Computed values

ferroelectric orthorhombic HfO₂, F–Mg defect pair (F_{O}–Mg_{Hf}), charge 0, spin 1/2, on the O site with 3 Hf at a mean 2.10 Å, about C1 symmetry, nucleus: O with 2 Hf at 2.00 to 2.09 Å and 1 Mg at 2.16 Å, 2.62 Å from the atom with the most spin / HSE06 hybrid DFT (remark: this charge is never the stable one; the electron may be partly the host's own) / net p spin on the atom (in its PAW sphere): 0.042 electrons
alpha-Al2O3 (R-3c), F on O's site next to Ga on Al's site, charge 0, spin 1/2, about C1 symmetry, nucleus: O with 3 Al at 1.82 to 1.94 Å and 1 Ga at 2.21 Å, 2.21 Å from the atom with the most spin / HSE06 hybrid DFT (remark: this charge is never the stable one) / net p spin on the atom (in its PAW sphere): 0.037 electrons